Computed values

Formula  Symmetry  System  Theory  Remark  Result
(OH + H)/Si0.5Ge0.5(100) (one Si–OH and one Ge–H per dimer, alternate sides of the row)  -  etch step (*Ge)(*GeH)(*Si)Si(OH) + HF(g) + H2O(g) → (*Ge)(*GeH)(*Si)SiF + H2O(g) + H2O(g) (HF replacing OH, with H2O as the proton's relay), at the Si that starts bonded to O at 1.66, Si at 2.36, Ge at 2.40 and Ge at 2.47 Å, whose 1.66 Å bond breaks, 1.22 nm² cell  rev-vdW-DF2//r2SCAN+rVV10  not checked against measurements; one random arrangement of the alloy  co-adsorption energy of the two reactant molecules (negative if bound) -1.25 eV; reaction energy from separated reactants to separated products -0.38 eV; E(adsorbed products) − E(separated reactants) -1.12 eV; energy cost of releasing both volatile products from the surface into the gas phase 0.73 eV
an isolated pair of neutral Li and Tl atoms  -  lowest electronic state found, positive if the Tl end is positive  scalar-relativistic r2SCAN  -  dipole moment at a separation of 0.125 Å -0.27 D; dipole moment at a separation of 0.15 Å -0.29 D; dipole moment at a separation of 0.2 Å -0.40 D; dipole moment at a separation of 0.25 Å -0.61 D; dipole moment at a separation of 0.3 Å -0.82 D; dipole moment at a separation of 0.35 Å -0.90 D
aqueous-phase attack of the OH⁻ ion that cleaves the Si–N bond of Si(NH2)3-NH2 (a cluster representing silicon nitride)  -  3 further explicit waters, etchant at 1 mol/L, associative path  PBE0-D3(BJ)/SMD//B3LYP-D4  this method missed its lab check; ωB97M-V's Si-N barriers are far below those from measured etch rates  free energy of activation ΔG_act (25 °C, max. rise from reactants or any prior minimum) 73.6 kJ mol⁻¹; log10(k_Eyring/s⁻¹) per bond at 25 °C with 1 mol/L etchant -0.1
diamond cubic Si  Fd-3m  Ge on Si's site next to interstitial C, charge +1, spin 1/2, about Cs symmetry, nucleus: Si with 1 C at 1.85 Å, 2 Si at 2.34 Å and 1 Ge at 2.50 Å, 1.85 Å from the atom with the most spin  PBEsol on HSE06 geometries  sensitive to the k-mesh  Voronoi atomic spin population ρ 0.018 electrons
wurtzite AlN alloyed with Lu at 16.7% of the cation sites  -  (0001) film at -3% biaxial strain, one quasi-random Al40Lu8N48 cell, single domain  DFT-r2SCAN  not checked against measurements  elastic modulus C11 372 GPa; elastic modulus C12 170 GPa; elastic modulus C13 127 GPa; elastic modulus C33 363 GPa; elastic modulus C44 85 GPa
bare monoclinic HfO2(-111) slab  -  recoil ejection of O from the surface, kick along the outward normal to the O atom, which has 2 O-Hf bonds to the surface and is outermost, 1.31 nm² cell at 0 K, one trajectory after a recoil of 10.97 eV  r2SCAN molecular dynamics  -  O height change z(4.82 fs) − z(0) 0.54 angstrom; O height change z(10.41 fs) − z(0) 1.07 angstrom; O height change z(16.16 fs) − z(0) 1.50 angstrom; O height change z(24.59 fs) − z(0) 2.03 angstrom; O height change z(34.21 fs) − z(0) 2.54 angstrom; O height change z(44.91 fs) − z(0) 3.04 angstrom
cubic Laves phase LuIr2  -  r2SCAN structure  HSE06 + Boltzmann transport with a constant mean free path  the same calculation in r2SCAN missed its lab check; the mean Hall coefficient's sign depends on the scattering that is assumed  low-field Hall coefficient R_0 at T = 295 K 4.49 ×10⁻¹⁰ m³/C
removal of one oxygen atom from an isolated FeOF2 molecule to leave FeF2  -  -  ωB97M-V//ωB97X-D3(BJ)  not checked against measurements; unsure, as CCSD(T) disagrees; the double hybrid and the other functionals disagree  energy required to break the bond at T = 0 K 1.85 eV
hexagonal TaN  P-6m2  WC-type structure, under a constant hydrostatic tension of 2 GPa, in tension along [0001], other stresses relaxed, stress and strain counted from the hydrostatic state  DFT-r2SCAN  -  lateral strain ε_lat normal to the plane containing the load axis and [2-1-10] at 15% longitudinal tensile strain -1.5 %
vacuum-separated ZrO2 (110) slab containing 8 cation planes and constructed from the tetragonal structure (space group P42/nmc)  -  indexed on a 3.6 × 3.6 × 5.2 Å cell, bare  HSE06 on r2SCAN+rVV10 geometries  not checked against measurements; it may have no barrier to the lower form; only metastable; the k-mesh can miss a band edge  ionization energy averaged over both surfaces 8.16 eV; electron affinity E_vac − E_C (avg. of both sides) 3.39 eV; computed bandgap energy (counting any surface states) 4.77 eV
4H-SiC  -  Fe_Si, 4H polytype, hexagonal (h) Si site, charge +1, 1 unpaired electron  DFT-r2SCAN  -  off-center displacement of Fe 0.01 angstrom
AlSb  F-43m  As on Al's site  r2SCAN+rVV10  -  Bader charge of the As atom in charge state +2 -0.31 e; Bader charge of the As atom in charge state +1 -0.23 e; Bader charge of the As atom in charge state 0 -0.15 e
the gas-phase reaction AuCl(thf) → AuCl + THF  -  thf: tetrahydrofuran  r2SCAN-D4//PBE0-D3(BJ)  this method missed its lab check  enthalpy of bond dissociation at 298 K 145.6 kJ mol⁻¹
bare TiN(100)  -  O atom (in MoO2; bonded to Mo, and to Ti of the surface; one of 2 alike) of the adsorbed product of the step MoO2Cl* → MoO2* + Cl* (earlier: MoO2Cl2 dissociates at its bond to Cl), coverage 0.86 per nm²  r2SCAN+rVV10  the product may have lower forms  O-Mo bond distance 1.85 angstrom; distance from adsorbate O to the bonded surface Ti atom 1.97 angstrom; vertical distance above the highest heavy atom of the adsorbate-free surface 2.0 angstrom
cleavage of adsorbed SiBr3I into adsorbed SiBr3 and one I adatom on the Si-terminated (021) face of TiSi2 in the C49 structure (lattice constants ordered a < c < b)  -  -  r2SCAN+rVV10//rev-vdW-DF2  not checked against measurements  reaction energy E_rxn, non-interacting separate adsorbates -1.67 eV
anosovite-type Ta3N5  -  W_i  DFT-HSE06  a lower state may be missing; spin-orbit coupling matters here, and is left out; less sure for a partly filled d or f shell; this method missed its lab check  (4+/2+) transition level above the valence band 1.54 eV; (4+/2+) transition level below the conduction band 0.73 eV
polar orthorhombic (Pca21) ZrO2 with Ba on 9.38% of the cation sites and compensating vacancies on 4.69% of the O sites  -  stress-free, one quasi-random Zr29Ba3O61 cell  DFT (LDA)  not checked against measurements; the polar phase is strongly distorted  one third of the trace of the optical dielectric tensor 5.35
amorphous TiO2 with 4.1 OH/nm²  -  reaction [C2H3O2]* + Ru(tmm)(CO)3 → [C2H3O2]Ru(tmm)(CO)2* + CO (Ru(tmm)(CO)3 = tricarbonyl(trimethylenemethane)ruthenium) at a full inhibitor layer of acetic acid (bound by AcOH + OH* → C2H3O2* + H2O; 4.1 per nm²), less one molecule per cell,, 1.46 nm² cell  optB88-vdW//r2SCAN+rVV10  not checked against measurements; one patch of a glass that a learned potential made  reaction energy to the adsorbed products, relative to the separated reactants 0.58 eV; reaction energy from the separated reactants to the separated products 0.85 eV
cyclo[CCH2CH2CHCHCH2CH2CH]* on Ru(0001)  -  -  rev-vdW-DF2  this method missed its lab check  E_form using CH4 gas and H2 gas as references 6.01 eV
F-43m 3C-SiC with 0.926% N occupancy of the Si site (4.5×10²⁰ cm⁻³)  -  periodic array of neutral dopants, at the undoped r2SCAN lattice, site symmetry 3m, no spin-orbit coupling  TASK on r2SCAN geometries  not checked against measurements  computed mean energy of the majority-spin N p level in the gap (above the valence band edge) 1.08 eV; computed bottom of the majority-spin N p level in the gap (above the valence band edge) 1.02 eV; computed top of the majority-spin N p level in the gap (above the valence band edge) 1.09 eV; in-gap N p-level filling (majority spin) 100 %; share on N of the majority-spin N p level in the gap 34 %
tetragonal GeO2  -  B_i  HSE06 + a hydrogenic model with r2SCAN's band mass  a lower state may be missing; the host's gap may be too narrow; this method missed its lab check  (+/0) donor level above the valence band 3.78 eV; (+/0) donor level below the conduction band 0.02 eV
amorphous Si3N4 film surface with NH2 and NH site densities of 4.3 and 4.3 nm⁻², respectively  -  trichloro(cyclopentadienyl)hafnium adsorbed on a full inhibitor layer of acetic acid (bound by AcOH + NH2* → C2H3O2* + NH3; 4.3 per nm²), less one molecule per cell,, 1.16 nm² cell  transition-state theory on rev-vdW-DF2//r2SCAN+rVV10  not checked against measurements; one patch of a glass that a learned potential made; the slab has a lower form; with estimated vibrations  Arrhenius activation energy of molecular desorption at 250 °C 1.17 eV; log10 of the first-order rate constant for molecular desorption in s⁻¹ at 150 °C 5.5; log10 of the first-order rate constant for molecular desorption in s⁻¹ at 250 °C 8.2; log10 of the first-order rate constant for molecular desorption in s⁻¹ at 350 °C 10.0
wurtzite GaN alloyed with Lu at 33.3% of the cation sites  -  (0001) film at +1% biaxial strain, one quasi-random Ga32Lu16N48 cell  DFT-PBEsol  not checked against measurements  open-circuit longitudinal sound velocity along the c axis 5.49 km/s
interstitial O in loosely packed, low-density amorphous InGaZnO4 (4.75 g/cm³)  -  Fermi level at the conduction band minimum, against ½O2  DD-PBE0  a learned potential made the glass; not checked against measurements, and a related check on crystals missed  std. dev. of formation energy over sites, q = 0 0.21 eV; std. dev. of formation energy over sites, q = -2 0.34 eV